DFT results

Pt$_{2}$KCsO$_{4}$ (space group Amm2) | MACE-MPA-0 (machine-learned potential) (remark: doubtful: it relaxed to a cell whose proportions differ from the given one's by over 8%) | lowest optical phonon at the zone centre (negative if imaginary): 42.75 cm⁻¹
SnFe$_{3}$Ge (space group R$\bar{3}$m) | PET-OMat-S (machine-learned potential) | energy of formation: -0.1 eV per atom
HgAg$_{2}$GeSeTe$_{3}$(010) slab (space group Cm), film 13.3 angstroms in thickness | DFT-r2SCAN | surface energy: 0.3 J/m²
Au$_{8}$Ir(110) slab (space group I4/mmm), film 18.2 angstroms in thickness | DFT (LDA) | density of states within about 0.2 eV of the Fermi level: 0.573 states/eV per atom
Al$_{3}$TiN$_{4}$ (space group I4/mmm), neutral vacant Al site (site 1 of 2), supercell of 40 atoms | DFT-HSE06 | density of states within about 0.4 eV of the Fermi level: 0.161 states/eV per atom
Ga$_{2}$MgGeN$_{4}$(100) slab (space group I$\bar{4}$2m), film 9.2 angstroms in thickness | r2SCAN+SOC | electron affinity: 5.8 eV
YZr3C2S2 (space group P3m1), (11-20) surface, 5.2 Å film | DFT-PBEsol | surface energy: 2.2 J/m²
NaAlP2Se6, As substituting for P in a sheet, 12.5% As | DFT-HSE06 | electron affinity: 3.8 eV
RbSnCl2I (space group P-1) | DFT (LDA) (remark: doubtful) | hole mass (harmonic mean over directions): 0.451 m_e
Bi$_{4}$AgPd$_{3}$Sr$_{2}$ (space group P$\bar{4}$m2), neutral interstitial Ag, supercell of 30 atoms | DFT-PBEsol | density of states within about 0.4 eV of the Fermi level: 0.407 states/eV per atom
SrCaSCl2 (space group P2/m) | DFT (LDA) | mean electron mass: 0.66 electron masses
Sr2Pt3AgSn4 (space group P-4m2), neutral Ag-on-Pt antisite (4-fold site), 30-atom cell | DFT-r2SCAN | mean outward shift of the defect site's first shell of neighbours: 0.119 Å | largest shift of a host atom: 0.121 Å
RhRb$_{2}$F$_{6}$ (space group P$\bar{3}$m1), Sr on the Rb site, 1 out of 6 | vdW-DF-C09 | net spin moment of the cell: 2 μB | largest spin moment on one atom: 0.446 μB
Zn$_{3}$MgS$_{4}$(010) slab (space group Cm), film 5.8 angstroms in thickness | DFT-PBEsol | surface energy: 0.5 J/m²
MnRh2In (space group P4/mmm), Sn substituting for In, under -1% of biaxial strain in the (001) plane, 1 in 8 | PBEsol+DMFT | largest lasting moment of a d shell in the paramagnet: 3.924 μB | largest instantaneous moment of a d shell: 4.035 μB
GaIrRuCr, (110) film, about 10 Å thick, with molybdenum in place of the outermost chromium | DFT-HSE06 | work function: 4.9 eV